DFT results

Crystal, Space group, Case, Functional, Remark, Result, measured
rhombohedral Pd2Ir3Ni2, R3m, -, PBEsol, -, atomic volume 13 Å³/atom, -
orthorhombic ordered Ga0.25Al0.75Sb0.25P0.25As0.5, Imm2, Imm2 order with 50% unlike pairs, HSE06, -, formation energy -0.5 eV atom⁻¹, -
trigonal RaSr2Pb6As6, P-31m, -, PET-MAD-S 1.6 (machine-learned potential), -, incompressibility 35 GPa, -
orthorhombic ordered Ga0.75Al0.25P0.5As0.5, Fmm2, +1.5% biaxial strain in the (100) plane, PET-MAD-S 1.6+D3(BJ) (machine-learned potential), -, strain energy E_s 4.836 meV per atom; average in-plane stress (tensile positive) 2.360 GPa, -
triclinic C4H12F4O2Se2Pb2, P-1, at 4.5 GPa, r2SCAN+rVV10, -, harmonic mean of the directional hole effective masses 3.954 m_0, -
orthorhombic TaMoIr2Co4, Cmmm, "+1.5% uniaxial strain along [001], other dimensions held", PBEsol, -, net magnetic moment μ 0.1 μB per atom, -
monoclinic C3H9ClSn, P21/m, at 1 GPa, HSE06+D3, -, computed bandgap 6.2 eV, -
rhombohedral IrCoGe2Si2, R-3m, -, MACE-MPA-0 (machine-learned potential), -, lowest zone-center optical phonon frequency (negative if imaginary) 78.23 cm-1, -
orthorhombic LiAlZr2O6, Pmm2, -, PBEsol, -, m_e* 0.54 m_0, -
orthorhombic magnesium silicon nitride, -, -0.8% uniaxial strain along [001], r2SCAN, -, m_e* 0.36 m_0, -
tetragonal LaYO2Te, I4mm, -2.4% biaxial strain in the (001) plane, PBEsol, -, m_e* 5.08 m_0, -
rhombohedral SrLaBiZrO6, R3, -, PBEsol, -, strong optical absorption onset E_onset at 10 μm⁻¹ 3.814 eV; reflectance (589 nm) 16.81 %; index of refraction at 589 nm 2.390; optical extinction coefficient at a wavelength of 589 nm 0.000; index of refraction at 193 nm 2.032; optical extinction coefficient at a wavelength of 193 nm 1.676, -
ZnSe, P42/mnm, "+1.5% biaxial strain in the (100) plane, other dimensions held", DD-RSH-CAM, -, computed bandgap 2.7 eV, unstrained ZnSe (F-43m): band gap = 2.58 eV (298 K)
SrPtGa2Si, I4mm, -, PET-MAD-S 1.6 (machine-learned potential), -, incompressibility 77 GPa, -
epsilon-Cu3Sn, Pmmn, -, PBEsol, -, formation energy 0.0 eV atom⁻¹, formation enthalpy = -32.8 kJ/mol (orthorhombic Cu3Ti type)
monoclinic Ba3SnTe3S, Cm, -, HSE06, -, "computed direct gap E_g,dir 1.924 eV", -
monoclinic Pb2BiNbO6, C2/m, -, PBEsol, -, m_e* 0.44 m_0, -
Ti2V2C3, R3m, "+2% biaxial strain in the (0001) plane, other dimensions held", PET-OMat-S (machine-learned potential), -, strain energy E_s 13.28 meV per atom; average in-plane stress (tensile positive) 9.512 GPa, -
tetragonal Mn4FePtNi4, P4mm, +0.8% biaxial strain in the (001) plane, HISS, -, atomic volume 13 Å³/atom, -
fcc argon, -, -, r2SCAN+D3(BJ), -, atomic volume 37 Å³/atom, -
IrNi5, P-62m, -, HSE06, -, net magnetic moment μ 0.8 μB per atom, -
AgCu2Cl4, P-42m, -, GFN1-xTB (tight binding), -, elastic stiffness coefficient c44 5.41 GPa; Poisson's ratio (Voigt–Reuss–Hill average) 0.378; longitudinal sound speed in the polycrystalline material 2.815 km/s; polycrystalline transverse sound velocity 1.246 km/s; Debye temperature (elastic) 141.2 K, -
tetragonal CsLiZnTe2, I-4m2, -, WC, -, incompressibility 23 GPa, -
tetragonal Ta2NbWCo8, P-4m2, -, PBEsol, doubtful: two programs disagree under PBEsol, reflectance (589 nm) 55.92 %; optical extinction coefficient at a wavelength of 589 nm 3.271; optical extinction coefficient at a wavelength of 193 nm 2.253, -
α-YDS, P-1, "+1% uniaxial strain along [001], other dimensions held", r2SCAN, -, "lowest zone-center optical phonon frequency (negative if imaginary) 53.42 cm-1; one-third of the trace of the high-frequency dielectric tensor 3.278; n_avg (long-wavelength limit, mean over directions) 1.810", "unstrained Y2Si2O7 (phase not stated): refractive index = 1.731 (at 589 nm, least principal value)"
triclinic C6H6N4O2, P-1, "+2% biaxial strain in the (100) plane, other dimensions held", SevenNet-0+D3(BJ) (machine-learned potential), -, strain energy E_s 0.920 meV per atom; average in-plane stress (tensile positive) 0.756 GPa, -
NaBiTi2O6, C2/m, -, optPBE-vdW, -, atomic volume 16 Å³/atom, -
cubic LiRa2ReO6, Fm-3m, -, PBEsol, -, lowest zone-center optical phonon frequency (negative if imaginary) 90.20 cm-1, -
monoclinic C2H12Tl2N2, P21/c, -, HSE06+D3(BJ), doubtful: it includes the strain energy of another functional's geometry, formation energy 0.1 eV atom⁻¹, -
tetragonal iron(III) oxyfluoride (FeOF), P41212, -, PBEsol, not the ground state, density of states within about 0.4 eV of the Fermi energy 0.825 states/eV per atom; spin polarization near the Fermi level -61.02 %; highest spin magnetic moment among all atomic sites 2.802 μB, "FeOF (tetragonal, P42/mnm): ordered moment = 4.8 μB (for Fe, neutron diffraction)"
monoclinic PbGe2Br6, C2/m, -, r2SCAN+rVV10, -, atomic volume 31 Å³/atom, -
Ba2CuP2, Cmc21, +3% shear strain between [100] and [001], HSE06, -, computed bandgap 0.0 eV, -